DFT results

Calculations on the gas-phase ion-pair formation e⁻ + SnF4(PMe3) → SnF3(PMe3)⁺ (as loosely held pieces) + F⁻ + e⁻ with ωB97M-V//ωB97X-D3(BJ) (remark: not checked against measurements) yield a thermochemical threshold energy at 0 K of 6.41 eV. With HSE06+rVV10 on r²SCAN+rVV10 geometries, we obtain for single Cr atom on freestanding h-BN monolayer with a 21.8° tilt grain boundary of pentagon-heptagon (5-7) pairs containing B-B bonds (where it lands from above, in a periodic sheet of 96 atoms) (remark: the cell has a second, opposite boundary) a highest filled level relative to the vacuum (on the atom's side) of -4.22 eV and a lowest empty level relative to the vacuum (on the atom's side) of -2.19 eV. Calculations on a Sn-on-Ga substitution in GaAs (gallium arsenide) with DD-RSH-CAM (remark: this method missed its lab check) yield a highest stable charge of 1 e and a lowest stable charge of 0.00 e. Calculations on S at the bcc Mo Σ19(116)[1-10] STGB (interstitial, 1.63 solute atoms per nm²) with LAK + Landauer transport (remark: the same calculation in r2SCAN missed its lab check on pure metals' clean boundaries; may not be converged) yield a specific resistance added to the clean boundary's of 0.079 fΩ m², a specific resistance of 0.976 fΩ m², a mean electron reflection probability of 53.7 % and a Landauer conductance per area of 0.5506 ×10¹⁵ S/m².